Simulation summary

r2SCAN+rVV10 run on monoclinic C4H8Cl3GaO (P21/m, no. 11) finished: C 2p PDOS per atom integrated over occupied states = 3.0, occupied C 2p band centre relative to the VBM = -3.44 eV, O 2p PDOS per atom integrated over occupied states = 4.3, occupied O 2p band centre relative to the VBM = -3.87 eV, Cl 3p PDOS per atom integrated over occupied states = 5.4, occupied Cl 3p band centre relative to the VBM = -0.97 eV
r2SCAN+rVV10 run on Eu11Zn6As12 (C2/m) finished: electronic DOS at the Fermi energy = 0.21 per eV per atom
DFT-r2SCAN run on hexagonal TmMn6Sn6 (P6/mmm, no. 191) finished: mean Bader basin volume V_Bader of Tm = 16.7 Å^3, mean Bader basin volume V_Bader of Mn = 14.2 Å^3, mean Bader basin volume V_Bader of Sn = 24.4 Å^3
r2SCAN + SOC run on C13H16AgBrN2 (P-1) finished: SOC-induced valence-band spin splitting = 0.00 meV, valence-band spin-splitting coefficient α = 0.00 eV Å, spin splitting ΔCB = 0.00 meV, conduction band spin splitting parameter αc = 0.00 eV Å